Calculations on the third transition state in the aqueous cleavage of the Sc-O bond of Sc(OH)2(H2O)-OSi(OH)3 (a cluster model of a silicate of Sc) by HCl (3 further explicit waters, etchant at 1 mol/L, its parts already together, a path on which the metal first binds the new group; at this point: Sc-O breaks) with ωB97M-V/SMD//B3LYP-D4 yield a WBI of the Sc–O bond to the leaving group of 0.06, a partial charge on the central Sc from IAO population analysis of 1.28 e and an IAO-derived partial atomic charge on the O being displaced of -0.88 e. Calculations on the ligand transfer F* + AlCl2(CH3) → Cl* + AlFCl(CH3), which hands Cl to a top Al atom (originally bonded to 2 O and 2 F) on amorphous Al2O3 with 7.2 F per nm² (1.11 nm² cell) with ωB97M-V//r2SCAN+rVV10 (remark: r2SCAN+rVV10 missed its lab check on barriers; a higher saddle may lie on the way; one patch of a glass that a learned potential made; the surface is metastable, as it has a lower form) yield an activation energy Ea, referenced to the adsorbed state of 0.62 eV, an ETS relative to the separated reactants of -1.30 eV, an energy barrier of the back reaction from the adsorbed products of 0.17 eV and a max_(i<j) (Ej − Ei) along the reaction path, including desorption of 1.89 eV. Calculations on iodine loss from adsorbed SiCl₃I (SiCl₃I* → SiCl₃* + I*) on the Mo/Si-terminated (110) slab of tetragonal MoSi₂ with r2SCAN+rVV10//rev-vdW-DF2 (remark: the same calculation in rev-vdW-DF2 missed its lab check) yield an activation energy from the adsorbed reactant of 0.20 eV and an energy of the activated complex relative to the reactant in the gas phase of -1.92 eV. Calculations on Hf randomly substituted for Ir in iridium (Ir) (space group Fm3̄m) (concentration of 2.9 per 100 host sites) with GGA-PBEsol yield a calculated density of 22.4 g/cm^3 and a ΔV/V0 vs. the defect-free crystal with equal site count (uncertainty ≥ 0.5 percentage points) of 0.9 %. With rev-vdW-DF2, we obtain for the band of the rock of CH3 bonded to Al (the higher in wavenumber of 2 such; one mode per cell) at the reacting site after the step AlMe2* → AlMe* + Me* (earlier: AlMe3 monomer dissociates at its bond to Me) on bare amorphous InGaZnO4 (1.2 nm² cell) (remark: such values missed their lab check in r2SCAN+rVV10; one small patch, and a learned potential made the glass; the product may have lower forms) a band position (harmonic approximation) of 690 1/cm. With ωB97X-D3(BJ), we obtain for the pre-reaction complex of the gas-phase protolysis SiHCl(OH)₂ + H₂O → SiH(OH)₃ + HCl (spin multiplicity 1) a scissile Si–Cl bond distance of 2.05 angstrom, a Mayer bond order of the Si–Cl bond broken in the reaction of 1.14, a scissile H–O bond distance of 0.97 angstrom, a Mayer bond order of the H–O bond broken in the reaction of 0.98, a separation of the silicon and oxygen atoms between which the reaction forms a bond of 3.42 angstrom and a silicon-oxygen bond order from Mayer analysis for the bond that the reaction forms of 0.02. Calculations on the homogeneous gas reaction in which SiHBr₃ and AlH₃ swap ligands to yield SiH₂Br₂ and AlH₂Br with CCSD(T)//ωB97X-D3(BJ) (remark: not checked against measurements; its basis overbinds saddles with such heavy atoms, so the barrier is probably too low) yield a H(TS) − H(separated reactants) at 298 K on the singlet (S = 0) surface of 8.1 kJ/mol. With r²SCAN, we obtain for wurtzite AlN with Mg on 6.25% of the cation sites and compensating vacancies on 2.08% of the N sites (stress-free, one quasi-random Al45Mg3N47 cell, uniform polarization reversal through the layered hexagonal structure) a Ps along c (ΔP/2) of 127.3 μC/cm2. With RPBE, we obtain for substitutional W (for Al) at the NiAl(110)‖Ta(110) coincidence interface with bcc Ta (1 solute per 0.70 nm², 2:3 surface unit cell match, twist angle 0°, Ta strain 0.1% and 0.1%) (remark: the same calculation in r2SCAN missed its lab check; an idealized interface, with no sites tried inside the Ta; the conductor would break within itself first) a Rice-Wang ΔW_sep per solute, solute retained on the cleaved NiAl surface (< 0 embrittling) of 0.16 eV. With HSE06 on r2SCAN geometries, we obtain for an O atom (bonded to 2 In and 2 Zn; 2.62 Å from the defect) at interstitial H (charge +1; as a hydroxyl; nearest metals Zn at 2.4 Å, Zn at 2.5 Å, Zn at 2.5 Å, Zn at 2.6 Å and In at 2.7 Å) in amorphous oxide of In and Zn in the atomic ratio 1:5 (remark: such values missed their lab check; a learned potential made the glass) a ¹⁷O quadrupole coupling C_Q (eQV_zz/h) of 3.09 MHz. Calculations on the point defect Cl_Se in rhombohedral dibismuth triselenide (space group R3̄m) (Wyckoff position 6c, 3-fold coordinated by Bi, mean distance 2.85 Å, elemental reservoirs) with rev-vdW-DF2 with HSE06 band edges (remark: not checked against measurements) yield a defect formation energy with EF halfway between the VBM and CBM of -1.02 eV and a most stable charge state with the Fermi level at midgap of 1 e. Calculations on Te-doped AlN (P63mc, 2.78% of N sites substituted, 1.3×10²¹ cm⁻³) (q = 0 dopants in a periodic supercell, undoped-host r2SCAN lattice parameters, site symmetry Cs, scalar-relativistic) with r²SCAN (remark: not checked against measurements) yield an electron–dopant scattering potential (rms matrix element × cell volume) for states 0.63 Å⁻¹ apart and 0.80 eV from the band edge of 69 eV Å³. With PBEsol on HSE06 geometries, we obtain for Co on Ge's site in diamond-cubic Ge (space group Fd-3m) (at the measured lattice, charge -2, spin 3/2, about Td symmetry, nucleus: Co with 4 Ge at 2.35 to 2.36 Å, part of the defect and with the most spin) (remark: transition-metal guests' couplings missed their lab check; the orbital term is left out, and may be large) an isotropic HFC a_iso for cobalt-59 of -29.2 MHz and a b(⁵⁹Co) (defined by A∥ = a + 2b) of 0.00 MHz. With BEEF-vdW on rev-vdW-DF2 geometries, we obtain for an ordered monolayer of the amine C4H11N (R-NH2 → RNH2*, R = butyl) on bare rutile GeO2(110) (3.74 molecules per nm², 2 per cell) (remark: this kind of calculation missed its lab check; sensitive to the slab's thickness; such changes were mostly too negative) a surface-dipole contribution to the work function change on coating (vacuum-level step, no band bending) of -3.24 eV. Calculations on the gas-phase ligand exchange Zr(N(CH3)2)4 + Zn(C2H5)2 → Zr(N(CH3)2)3(C2H5) + Zn(N(CH3)2)(C2H5) with ωB97X-D3(BJ) yield a change in entropy from reactants to products at 298 K and 1 bar of 10.8 J/(mol K) and a ZPE contribution to the enthalpy of reaction of 0.8 kJ/mol. Calculations on a Ga atom (bonded to 5 O at 1.89 to 2.10 Å) in amorphous oxide of Ga and Zn in the atomic ratio 1:1 (sample 4, generated by quenching, no defect introduced) with LAK on r2SCAN geometries (remark: such values missed their lab check; a learned potential made the glass) yield a ⁷¹Ga quadrupole coupling constant (C_Q) of -20.3 MHz. Calculations on the etch step *GaF + HCl(g) → *GaF-Cl + H (on 1 N) (HCl splitting its H-Cl bond) on GaN(10-10), with one F on each top Ga and one H on each top N (0.99 nm² cell) with RPBE//r2SCAN+rVV10 (remark: not checked against measurements; other bonds change too) yield an energy of the same dissociation relative to the separated reactants, product in its lowest-energy structure found even if bonded otherwise than in the equation of 0.91 eV. Calculations on the reaction AlI3* → AlI2* + I* on Al-terminated NiAl(100) with harmonic transition-state theory on r2SCAN+rVV10//rev-vdW-DF2 (remark: the same calculation in rev-vdW-DF2 missed its lab check on barriers; it probably has a faster way to split) yield a log10 kf(200 °C) in s⁻¹ of 11.9, a log10 kf(300 °C) in s⁻¹ of 11.9, a log10 kf(400 °C) in s⁻¹ of 11.9 and a common logarithm of the reaction probability per molecule striking the surface from the gas at 300 °C of 0.0. Calculations on Al on La's site next to interstitial H in hexagonal La2O3 (space group P-3m1) (charge +1, C1 but nearly Cs symmetry, local vibrational mode: the 3rd highest of 7, shared by the defect's Al and H) with r²SCAN (remark: its lab check passed, but had no case like this) yield a harmonic wavenumber ν̃ of 690 1/cm, a wavenumber ν̃ in the harmonic approximation for ²H on the defect's H site of 673 1/cm and a harmonic frequency ω with an O atom 1.79 Å away from the defect's Al labeled as ¹⁸O instead of ¹⁶O of 685 1/cm. With r²SCAN, we obtain for an O atom (bonded to 3 In and 1 Ga; 3.77 Å from the defect) at interstitial H (charge +1; as a hydroxyl; nearest metals Zn at 2.5 Å, In at 2.7 Å, In at 2.8 Å, In at 2.8 Å and In at 3.4 Å) in a-InGaZnO (In:Ga:Zn = 10:1:1) (remark: such values missed their lab check; a learned potential made the glass) a ¹⁷O quadrupole coupling C_Q (eQV_zz/h) of 3.28 MHz and an asymmetry parameter η of the electric field gradient tensor of 0.45. With ωB97M-V/SMD//B3LYP-D4, we obtain for Si-Br hydrolysis (aq., H₃PO₄-assisted, Si(SiH₃)₃-Br cluster for post-halogen-etch Si) (with 3 extra explicit water molecules and 1 M etchant, via an associative route) (remark: this method missed its lab check; the change with temperature is unreliable; another of the molecules may react from a side branch more easily; rough, as its top isn't a saddle) a common logarithm of the transition-state theory (TST) rate per bond per second in 1 molar etchant at 80 °C of 6.3. Calculations on a Si dangling bond backed by two O and one Si near the SiO₂/Si(110) interface (1.4 Å into the amorphous SiO2 from interface 1, total charge 0, reaction: among the atoms of Si• + H2S, a step that breaks S-H and forms Si-H) with r2SCAN+rVV10 (remark: one path at one site in one model; a more direct path may be much lower; the products have a lower arrangement; not checked against measurements) yield an energy of the transition state relative to the final state of 0.37 eV. Calculations on a Ga atom (bonded to 5 O at 1.87 to 2.02 Å) in amorphous Ga₂O₃ (sample 7, generated by quenching, no defect introduced) with r2SCAN with semicore states (remark: such values missed their lab check; a learned potential made the glass) yield a ⁷¹Ga quadrupole coupling constant (C_Q) of -12.2 MHz. With HSE, we obtain for the Ti_Mg-V_Mg associate in periclase (magnesium monoxide) (charge +1, spin 1/2, about Cs symmetry, nucleus: O with 5 Mg at 2.12 to 2.23 Å, with the most spin) (remark: HSE06, which gave the structure, may spread the hole too far) a ¹⁷O isotropic hyperfine coupling constant of -46.5 MHz, a ¹⁷O anisotropic hfi parameter (A∥ − a)/2 of -115 MHz, a ¹⁷O CQ of -14.5 MHz, a ηQ of 0.01, a net unpaired spin inside the atomic Voronoi polyhedron of 0.777 electrons and a site-projected net spin of s character (PAW sphere) of 0.012 electrons. With r2SCAN on r2SCAN+rVV10 geometries, we obtain for the adsorbed product of the step OMe* → H2C=O* + H* (earlier: OMe is adsorbed alone) on bare Al(111) (coverage 0.91 per nm²) (remark: the product may have lower forms) a work function Φ of the adsorbate/substrate system of 3.91 eV. Calculations on a surface Hf atom (bonded to 6 O, and to O of the adsorbate; 1.6 Å below the adsorbate-free surface's top heavy atom) beside the adsorbed product of the step O-H* + O-Ga(OH)2* → (O)2Ga(OH)* + H2O (earlier: GaMe3 binds at O-H and loses Me as CH4, then H2O replaces the grafted group's Me with OH, releasing CH4 (twice)) on hydroxylated (1̄11) surface of monoclinic HfO₂ with 2.3 terminal and 2.3 bridging OH groups per nm² (at a coverage of 0.76/nm²) with HSE06 ΔSCF on r2SCAN+rVV10 geometries (remark: its lab check passed, but had no case like this; its calibration, in a metal, may not carry over; the product may have lower forms; less sure for a transition metal in a compound) yield a Hf 4f7/2 BE (vs. E_vac of the adsorbate-free surface, one-point calibration to experiment) of 21.61 eV. Calculations on gaseous GeCl(OMe) (name: chloro(methoxo)germanium) with G0W0@ωB97X-D3(BJ)//ωB97X-D3(BJ) yield a binding energy of occupied level 1 counted down from the HOMO, degenerate levels counted once of 10.4 eV, a binding energy of occupied level 2 counted down from the HOMO, degenerate levels counted once of 11.2 eV, a binding energy of occupied level 3 counted down from the HOMO, degenerate levels counted once of 11.5 eV, a binding energy of occupied level 4 counted down from the HOMO, degenerate levels counted once of 11.9 eV, a binding energy of occupied level 5 counted down from the HOMO, degenerate levels counted once of 14.7 eV and a binding energy of occupied level 6 counted down from the HOMO, degenerate levels counted once of 15.7 eV. Calculations on an In atom (neighbours O at 2.04, 2.10, 2.13, 2.16 and 2.23 Å; nearest metal In at 3.04 Å; 4.28 Å from the defect) at an O vacancy (charge +1; the missing O was bonded to 2 In, 1 Ga and 1 Zn; nearest metals Ga at 2.2 Å, Zn at 2.2 Å, In at 2.4 Å, In at 2.7 Å and In at 3.2 Å) in amorphous In-Ga-Zn oxide (In:Ga:Zn = 2:1:1) with HSE06 on r2SCAN geometries (remark: a learned potential made the glass; this form is never the stable one in HSE06) yield a spin-up minus spin-down s-electron count in the atomic PAW sphere of 0.002 electrons, a np↑ − np↓ within the atomic PAW sphere of 0.000 electrons and an on-site d spin population (PAW sphere) of 0.000 electrons. With binary-encounter-Bethe (BEB) theory on G0W0 levels//ωB97X-D3(BJ), we obtain for gaseous PdF(hfac) (name: fluoro(hexafluoroacetylacetonato)palladium) (remark: not checked against measurements) a total EI cross section (100 eV) of 24.3 Å², a total EI cross section (200 eV) of 21.9 Å², a total EI cross section (500 eV) of 14.2 Å² and a total EI cross section (1000 eV) of 9.02 Å². Calculations on Al₂SiO₅/GaN(0001) interface with a nearby nitrogen vacancy (0.8 Å into the GaN from interface 2 (N-face (0001̄) GaN against Al₂SiO₅), site bonded to 3 Ga + 1 Si) with r²SCAN (remark: one site in one model; shallow levels aren't counted; includes a wider rearrangement of the stack) yield a thermodynamically stable charge state for EF at the GaN valence band maximum of 3 e and a stable charge state at the CBM of GaN of 1 e. Calculations on Pca2₁ HfO₂ with 6.25% Lu on cation sites, compensated by vacancies on 1.56% of O sites (uniform switching through the tetragonal structure, (001) film, ε_biax = 0%, one quasirandom Hf₃₀Lu₂O₆₃ cell) with r²SCAN (remark: not checked against measurements) yield a ferroelectric switching energy barrier of 70.7 meV per formula unit, an energy of the polarization-reversed state with respect to the starting state, for a fixed dopant arrangement of 11.6 meV per formula unit and a Ps along c (ΔP/2) of 48.0 μC/cm2. Calculations on Ni at the coincidence interface of Cu(001) with TiN(001) (one solute atom per 0.83 nm², matched at 13:9 surface cells, rotated by 33.7°, TiN strained by 1.5% and 1.5%) with r²SCAN (remark: not checked against measurements; an idealized interface, with no sites tried inside the TiN) yield a free-surface segregation energy of a solute from a substitutional site in bulk Cu to the Cu fracture surface (negative if bound) of 0.26 eV.